We ran PW6B95-D3(BJ)//ωB97X-D3(BJ) on the gas-phase ligand exchange Sc(Me-amd)Cp2 + SiH3N(CH3)2 → Sc(N(CH3)2)Cp2 + SiH3N(C(CH3)(NCH3))(CH3) (Me-amd: N,N'-dimethylacetamidinate) (remark: not checked against measurements) and found that its TS enthalpy at 298 K relative to separated reactants (singlet pathway, step 1 of 2) is 23.5 kJ mol⁻¹.
When the homogeneous gas reaction in which RhCl(CO) oxidatively adds SiHCl3 to afford RhH(SiCl3)Cl(CO) is calculated with r2SCAN-D4//ωB97X-D3(BJ) (remark: the same calculation in ωB97M-V missed its lab check on activation energies), the ΔH_TS (T = 298 K, triplet, step 2/2, rel. to separated reactants) is 0.0 kJ mol⁻¹.
We ran ωB97M-V//ωB97X-D3(BJ) on the homogeneous gas reaction in which Ru(CH2CHCHCH2)(CO)2 oxidatively adds CH4 to afford RuH(CH2CHCHCH2)(CH3)(CO)2 (remark: this method missed its lab check on activation energies) and found that its TS enthalpy at 298 K relative to separated reactants (singlet pathway, step 2 of 2) is 54.7 kJ mol⁻¹.
We ran ωB97M-V//ωB97X-D3(BJ) on the gas-phase ligand exchange Ir(EtCp)(cod) + AlH3 → IrH(cod) + AlH2(EtCp) (cod: 1,5-cyclooctadiene) (remark: not checked against measurements; one step's saddle wasn't found in DFT) and found that its TS enthalpy at 298 K relative to separated reactants (singlet pathway, step 1 of 2) is 35.8 kJ mol⁻¹.